Computed values

Q: What does HSE06+D3 give for In2TeS4 in C2/m (-1.5% biaxial strain in the (001) plane) (remark: without LO-TO splitting)?
A: The maximum zone-center phonon frequency (no LO-TO splitting) is 362 cm-1.

Task: estimate the r2SCAN result for In2Ga5P3As4 in R3m.
Answer: heat of formation -0.42 eV per atom

Q: What does r2SCAN give for SrCaZn2Te2O10 in C2, No. 5 (remark: doubtful: the cell and its end members may not have kept one structure)?
A: The ΔH_mix relative to CaZnTeO5 (C2/c) and SrZnTeO5 (C2/c) is -0.480 meV/atom.

Q: What does PET-OMAD-S (machine-learned potential) give for WIr5 in Cmmm, No. 65?
A: The lowest optical-branch frequency at the BZ center (negative for an imaginary mode) is 109.2 cm-1.